Calculated properties

non-crystalline In–Ga–Zn oxide with [In]:[Ga]:[Zn] = 2:1:3, O atom (bonded to 4 Zn; 3.03 Å from the defect) at interstitial H (charge -1; as a hydroxyl; nearest metals Zn at 2.4 Å, Zn at 2.5 Å, Ga at 2.5 Å, In at 2.8 Å and Ga at 3.0 Å)
functional: r²SCAN
remark: not checked against measurements; a learned potential made the glass; metals trap two of the electrons, and in HSE06 such forms are almost never as stable as charge +1; includes a lasting rearrangement of the glass; without the cell's charged background, about 0.2 eV higher per unit of positive charge; with the core hole its sign may differ
O 1s binding energy shift without final-state effects, relative to the O average in the defect-free film: -0.03 eV
initial-state O 1s core-level binding energy shift relative to the same atom in the defect-free structure: 0.03 eV

amorphous InZnO_x (In/Zn = 2/1), O atom (bonded to 3 In and 2 Zn; to 3 In and 1 Zn without the defect; 2.77 Å from the defect) at an O vacancy holding two H (charge +2; as one H on metal and a hydroxyl; the missing O was bonded to 2 In and 2 Zn; nearest metals Zn at 2.2 Å, In at 2.2 Å, Zn at 2.3 Å, In at 2.6 Å and In at 2.9 Å)
functional: r²SCAN
remark: not checked against measurements; a learned potential made the glass; includes a lasting rearrangement of the glass; without the cell's charged background, about 0.2 eV higher per unit of positive charge; with the core hole its sign may differ
O 1s binding energy shift without final-state effects, relative to the O average in the defect-free film: 0.22 eV
initial-state O 1s core-level binding energy shift relative to the same atom in the defect-free structure: 0.11 eV

amorphous InGaO_x (In/Ga = 1/5), O atom (bonded to 1 In and 2 Ga; 2.85 Å from the defect) at interstitial H (charge -1; as a hydroxyl; nearest metals Ga at 2.5 Å, Ga at 2.6 Å, Ga at 2.8 Å, Ga at 3.0 Å and Ga at 3.2 Å)
functional: r²SCAN
remark: not checked against measurements; a learned potential made the glass; metals trap two of the electrons, and in HSE06 such forms are almost never as stable as charge +1; includes a lasting rearrangement of the glass; without the cell's charged background, about 0.2 eV higher per unit of positive charge; with the core hole its sign may differ
O 1s binding energy shift without final-state effects, relative to the O average in the defect-free film: -0.12 eV
initial-state O 1s core-level binding energy shift relative to the same atom in the defect-free structure: 0.19 eV

amorphous In-Ga oxide (In:Ga = 1:2), O atom (bonded to 1 In and 2 Ga; 2.89 Å from the defect) at interstitial H (charge -1; as a hydroxyl; nearest metals Ga at 2.5 Å, In at 2.7 Å, Ga at 3.1 Å, In at 3.2 Å and Ga at 3.2 Å)
functional: r²SCAN
remark: not checked against measurements; a learned potential made the glass; the structure isn't a minimum in HSE06; metals trap two of the electrons, and in HSE06 such forms are almost never as stable as charge +1; includes a lasting rearrangement of the glass; without the cell's charged background, about 0.2 eV higher per unit of positive charge; with the core hole its sign may differ
O 1s binding energy shift without final-state effects, relative to the O average in the defect-free film: -0.14 eV
initial-state O 1s core-level binding energy shift relative to the same atom in the defect-free structure: -0.08 eV

non-crystalline In–Ga–Zn oxide with [In]:[Ga]:[Zn] = 2:3:1, O atom (bonded to 2 In, 1 Ga and 1 Zn; 3.91 Å from the defect) at an O vacancy (charge +2; the missing O was bonded to 1 In and 2 Ga; nearest metals Ga at 1.9 Å, In at 2.0 Å, Ga at 2.2 Å, In at 2.9 Å and Ga at 3.6 Å)
functional: r²SCAN
remark: not checked against measurements; a learned potential made the glass; includes a lasting rearrangement of the glass; without the cell's charged background, about 0.2 eV higher per unit of positive charge; with the core hole its sign may differ
O 1s binding energy shift without final-state effects, relative to the O average in the defect-free film: -0.22 eV
initial-state O 1s core-level binding energy shift relative to the same atom in the defect-free structure: 0.33 eV

non-crystalline In–Ga–Zn oxide with [In]:[Ga]:[Zn] = 1:4:1, O atom (bonded to 1 In, 1 Ga and 1 Zn; 3.35 Å from the defect) at an O vacancy (charge +2; the missing O was bonded to 1 In, 1 Ga and 1 Zn; nearest metals Ga at 2.4 Å, Zn at 2.6 Å, In at 2.6 Å, Ga at 2.8 Å and Ga at 2.9 Å)
functional: r²SCAN
remark: not checked against measurements; a learned potential made the glass; without the cell's charged background, about 0.2 eV higher per unit of positive charge; with the core hole its sign may differ
O 1s binding energy shift without final-state effects, relative to the O average in the defect-free film: -0.37 eV
initial-state O 1s core-level binding energy shift relative to the same atom in the defect-free structure: 0.24 eV

amorphous InGaZnO4 (cooled at 3 K/ps), O atom (bonded to 2 In and 1 Ga; 3.64 Å from the defect) at interstitial H (charge -1; as a hydroxyl; nearest metals Ga at 2.4 Å, Ga at 2.4 Å, Zn at 2.6 Å, Ga at 3.2 Å and Ga at 3.3 Å)
functional: r²SCAN
remark: not checked against measurements; a learned potential made the glass; it may ionize in a larger cell; metals trap two of the electrons, and in HSE06 such forms are almost never as stable as charge +1; without the cell's charged background, about 0.2 eV higher per unit of positive charge; with the core hole its sign may differ
O 1s binding energy shift without final-state effects, relative to the O average in the defect-free film: -0.21 eV
initial-state O 1s core-level binding energy shift relative to the same atom in the defect-free structure: 0.04 eV

amorphous InGaO_x (In/Ga = 2/1), O atom (bonded to 4 In; 3.21 Å from the defect) at interstitial H (charge -1; as a hydroxyl; nearest metals In at 2.4 Å, In at 2.5 Å, In at 2.5 Å, In at 2.9 Å and Ga at 3.2 Å)
functional: r²SCAN
remark: not checked against measurements; a learned potential made the glass; it may ionize in a larger cell; metals trap two of the electrons, and in HSE06 such forms are almost never as stable as charge +1; includes a lasting rearrangement of the glass; without the cell's charged background, about 0.2 eV higher per unit of positive charge; with the core hole its sign may differ
O 1s binding energy shift without final-state effects, relative to the O average in the defect-free film: -0.03 eV
initial-state O 1s core-level binding energy shift relative to the same atom in the defect-free structure: -0.08 eV

amorphous GaZnO_x (Ga/Zn = 2/1), O atom (bonded to 2 Ga and 1 Zn; 3.18 Å from the defect) at interstitial H (charge -1; as a hydroxyl; nearest metals Ga at 2.4 Å, Zn at 2.5 Å, Ga at 2.7 Å, Zn at 2.8 Å and Ga at 2.9 Å)
functional: r²SCAN
remark: not checked against measurements; a learned potential made the glass; metals trap two of the electrons; includes a lasting rearrangement of the glass; without the cell's charged background, about 0.2 eV higher per unit of positive charge; with the core hole its sign may differ
O 1s binding energy shift without final-state effects, relative to the O average in the defect-free film: -0.24 eV
initial-state O 1s core-level binding energy shift relative to the same atom in the defect-free structure: -0.36 eV

amorphous GaZnO_x (Ga/Zn = 1/5), O atom (neighbours Zn at 1.91 Å (which has 4 O), Zn at 1.99 Å (4 O), Zn at 2.02 Å (5 O), Zn at 2.03 Å (4 O); 3.3 Å from the defect) at an O vacancy (charge 0; the missing O was bonded to 2 Ga and 1 Zn; nearest metals Ga at 1.3 Å, Ga at 1.5 Å, Zn at 2.6 Å, Zn at 3.1 Å and Zn at 3.1 Å)
functional: r²SCAN
remark: not checked against measurements; a learned potential made the glass; with the core hole its sign may differ
O 1s binding energy shift without final-state effects, relative to the O average in the defect-free film: -0.19 eV
initial-state O 1s core-level binding energy shift relative to the same atom in the defect-free structure: -0.58 eV

amorphous Ga2O3, O atom (bonded to 4 Ga; to 3 Ga without the defect; 2.78 Å from the defect) at an O vacancy (charge +2; the missing O was bonded to 3 Ga; nearest metals Ga at 1.9 Å, Ga at 2.2 Å, Ga at 2.9 Å, Ga at 3.0 Å and Ga at 3.2 Å)
functional: r²SCAN
remark: not checked against measurements; a learned potential made the glass; includes a lasting rearrangement of the glass; without the cell's charged background, about 0.2 eV higher per unit of positive charge; with the core hole its sign may differ
O 1s binding energy shift without final-state effects, relative to the O average in the defect-free film: 0.49 eV
initial-state O 1s core-level binding energy shift relative to the same atom in the defect-free structure: 0.20 eV

non-crystalline In$_{2}$O$_{3}$, O atom (bonded to 4 In; 3.10 Å from the defect) at interstitial H (charge +1; as a hydroxyl; nearest metals In at 2.4 Å, In at 2.7 Å, In at 2.7 Å, In at 2.8 Å and In at 2.8 Å)
functional: r²SCAN
remark: not checked against measurements; a learned potential made the glass; without the cell's charged background, about 0.2 eV higher per unit of positive charge; with the core hole its sign may differ
O 1s binding energy shift without final-state effects, relative to the O average in the defect-free film: 0.16 eV
initial-state O 1s core-level binding energy shift relative to the same atom in the defect-free structure: 0.17 eV